First-principles data

Task: estimate the r²SCAN result for a Ga atom (bonded to 4 O; to 5 O without the defect; 2.96 Å from the defect) at an O vacancy holding two H (charge +2; as one H on metal and a hydroxyl; the missing O was bonded to 2 In and 2 Ga; nearest metals Ga at 2.0 Å, In at 2.3 Å, Ga at 2.3 Å, In at 3.0 Å and In at 3.3 Å) in amorphous In-Ga-O with In:Ga = 1:1 (remark: such values missed their lab check; a learned potential made the glass; the sign means little, as η is near 1).
Answer: C_Q(⁷¹Ga) 30.3 MHz and electric field gradient asymmetry parameter 0.92

Q: What does rev-vdW-DF2 give for the AbA BaB AbA configuration of a MoS2/WS2/MoS2 heterostack (bottom → top) (registry given bottom first, anions in caps, strained to a shared lattice constant a) (remark: not checked against measurements; this method probably binds layers somewhat too strongly)?
A: The interlayer adhesion energy per interface is 22.70 meV/Å^2.